First-principles data

| crystal | space group | case | functional | remark | enthalpy relative to the P3121 structure [meV/atom] |
|---|---|---|---|---|---|
| trigonal Se | - | at 1.5 GPa | PBE+D3(BJ) | - | 0.000 |
| AlSbO$_4$ | I$\bar{4}$, #82 | at 1.5 GPa | r2SCAN+D3(BJ) | doubtful: it includes the strain energy of another functional's geometry | 68.02 |